At the r2SCAN meta-GGA level, BaAg₅Ga₇ in Imm2 shows a volume of 19 Å³/atom.

At the r2SCAN meta-GGA level, Fe₃Co₄Ge in P4/mmm shows an interband ε2 (3 eV) of 18 and an interband ε2 (5 eV) of 6.0.

According to r2SCAN meta-GGA, Y₃Au₄Sn₄ in Immm has a permittivity at 633 nm (ε1) of 3.7 and a permittivity at 633 nm (ε2) of 23.

At the r²SCAN+U level, Ruddlesden-Popper Sr₃Co₂O₇ shows a plasma frequency of 2.33 eV, a rms Fermi velocity of 5.87 ×10⁵ m/s, a resistivity times mean free path of 56.4 ×10⁻¹⁶ Ω m², a lowest plasma frequency of 0.56 eV, a highest plasma frequency of 2.83 eV and a resistivity times mean free path along best axis of 38.8 ×10⁻¹⁶ Ω m².

At the r2SCAN meta-GGA level, LiAcPt₂Ge₂ in P3̄m1 shows a formation energy of -0.9 eV/atom.

At the r²SCAN+rVV10 level, Tl₂CO₃ in C2/m shows a hole density of states mass of 3.4 m_e, an effective density of valence states at 300 K of 1.5e+20 per cm³ and a distance to the next valence band of 0.09 eV.

According to r²SCAN+rVV10, BaSrS₂ in R3̄m has an elastic constant (C11) of 87.1 GPa, an elastic constant (C12) of 26.6 GPa, an elastic constant (C13) of 35.4 GPa, an elastic constant (C33) of 81.6 GPa, an elastic constant (C44) of 39.9 GPa and an elastic constant (C14) of 12.2 GPa.

According to r2SCAN meta-GGA, CaMgAu₂Zn₂ in P3̄m1 has a width of hyperbolic range of 0.00 eV and a mean interband ε2 from 800 to 2500 nm of 22.